First-principles data

Crystal	Space group	Case	Functional	Remark	Result	measured
NbPtS₄	P2/m, No. 10	-	GFN1-xTB (tight binding)	doubtful: it relaxed to a cell whose proportions differ from the given one's by over 8%	volume 16.3 Å³ per atom	-
Ga₄NP₃	P3m1, No. 156	-	r2SCAN	-	cell length a 3.696 Å; c-axis lattice parameter 12.15 Å; crystal density 4.457 g/cm3; average nearest-neighbour interatomic distance 2.204 Å; distance from gallium to the closest atom in its first coordination shell 1.961 Å; largest Ga–ligand distance in the first coordination shell 2.360 Å	-
NbTa₃B₄	Pmm2, No. 25	-	MACE-MPA-0 (machine-learned potential)	-	lowest q = 0 optical phonon frequency ν_opt (minus sign if imaginary) 120.9 cm^-1	-
Ca₂ReRh₃	R3̄m, No. 166	-	PBEsol	-	electronic density of states near the Fermi level (within about 0.2 eV) 0.542 states/eV per atom	-
AgAlSiTe₂Se₂	C2, No. 5	33% unlike-species pairs, C2 ordering	HSE06	-	enthalpy of formation -0.46 eV atom⁻¹	-
In₃AlGa₂P₃Sb₃	P31c, No. 159	-	SCAN	doubtful: it includes the strain energy of another functional's geometry	total energy with respect to the P31m configuration with 67% unlike-atom pairs 0.122 meV atom⁻¹	-
C₆H₈Al₂O₄	P1̄, No. 2	-	PET-OMat-S+D3(BJ) (machine-learned potential)	-	volume 9.5 Å³ per atom	-
Y₂Pd₂O₅	P4₂/m, No. 84	-	r2SCAN	-	compression modulus 158 GPa	-
HfFeNi₆	P4/mmm, No. 123	+1% uniaxial deformation along [001]	PBEsol	-	cell length a 5.080 Å; c-axis lattice parameter 3.588 Å; crystal density 10.52 g/cm3; average nearest-neighbour interatomic distance 2.479 Å; distance from hafnium to the closest atom in its first coordination shell 2.540 Å; largest Hf–ligand distance in the first coordination shell 2.593 Å	-
Ca₂MgCu₂	Immm, No. 71	-	PET-OMat-S (machine-learned potential)	-	enthalpy of formation -0.15 eV atom⁻¹	-
CuCdGe₂As₄	I4̄, No. 82	-	r2SCAN	-	electronic density of states near the Fermi level (within about 0.2 eV) 0.462 states/eV per atom	-
ZrSiS₄	I4₁/amd, No. 141	at 4 gigapascals	GW (G0W0@PBE)	-	calculated minimum direct band gap 2.850 eV	-
Mg₃Al₂O₆	R3m, No. 160	-	SevenNet-l3i5 (machine-learned potential)	-	volume 10.8 Å³ per atom	-
Ga7P6Sb	Cm	-	r2SCAN	-	⟨dNN⟩ (Ga site, 4-fold coordination) 2.403 Å	-
A15 Nb3Ge	Pm-3n	-0.5% biaxial strain in the (111) plane	r2SCAN	doubtful: the cells may differ in a second way, such as a distortion that only some of them made, so their differences needn't come from the stated change	electronic density of states near the Fermi level (within about 0.2 eV) 1.277 states/eV per atom; energy relative to the unstrained structure -0.354 meV atom⁻¹; mean biaxial stress (tension positive) -0.682 GPa	-
MgLa₂CoO₆	R3̄, No. 148	+0.8% uniaxial deformation along [0001]	PBEsol	-	volume 11.3 Å³ per atom	-
MoCo₂Ni	I4̄m2, No. 119	-	r²SCAN-L	-	electronic density of states near the Fermi level (within about 0.2 eV) 0.945 states/eV per atom; average band velocity magnitude at EF 2.317 10⁵ m/s; spin polarisation near the Fermi level -16.15 %; highest spin magnetic moment among all atomic sites 1.185 μB	-
RbKLiP	P6₃mc, No. 186	-	PBEsol	-	enthalpy of formation -0.31 eV atom⁻¹	-
Hf3PbO	Cmcm	-1% biaxial strain in the (010) plane	r2SCAN	-	cell length a 3.230 Å; lattice parameter b 11.73 Å; c-axis lattice parameter 9.440 Å; crystal density 14.09 g/cm3; average nearest-neighbour interatomic distance 2.396 Å; distance from hafnium to the closest atom in its first coordination shell 2.209 Å	-
BiSF	P3m1, No. 156	-	rev-vdW-DF2	-	volume 20.6 Å³ per atom	-
TiVN₂	R3̄m, No. 166	-2.25% isotropic strain within the (0001) plane	GFN1-xTB (tight binding)	-	volume 8.1 Å³ per atom	-
KNaLiAg₃P₂	R3m, No. 160	in the KNaLiAu₃P₂ lattice	HSE06	-	calculated energy gap 1.06 eV	-
CsKI2O6	Pm	+1.5% biaxial strain in the (001) plane, other dimensions held	PBEsol	-	electron effective mass 0.57 m₀	-
TaCl₃Br	C2/m, No. 12	-	rVV10	without LO-TO splitting	highest-frequency Γ mode without LO–TO splitting 351 cm^-1	-
TlInF₂	Amm2, No. 38	-	RPA@r²SCAN	-	enthalpy of formation -1.74 eV atom⁻¹	-
Cs₂RbSbF₆	I4/m, No. 87	-	r2SCAN	doubtful: it includes the strain energy of another functional's geometry	enthalpy of formation -2.81 eV atom⁻¹	-
Zr₄TiN₅	C2/m, No. 12	-	PBEsol	-	enthalpy of formation -1.50 eV atom⁻¹	-
Pb₅Bi₂OSe	P4/mmm, No. 123	-	LAK	doubtful: it includes the strain energy of another functional's geometry	enthalpy of formation -0.30 eV atom⁻¹	-
perovskite thallium manganese trifluoride	-	+2% uniaxial deformation along [001]	TASK	-	highest spin magnetic moment among all atomic sites 4.674 μB	unstrained TlMnF3 (cubic perovskite, Pm-3m): ordered moment 4.9 μB (for Mn, 4.2 K, neutron diffraction)
Al₇Sb₅As₂	R3m, No. 160	+2% isotropic strain within the (0001) plane	HSE06	-	calculated minimum direct band gap 1.018 eV	-
CeZnCd	P6₃/mmc, No. 194	-	SevenNet-l3i5 (machine-learned potential)	-	volume 22.9 Å³ per atom	-
Ti6NbWFe4	I4/mmm	-	PET-OMat-S (machine-learned potential)	-	enthalpy of formation -0.24 eV atom⁻¹	-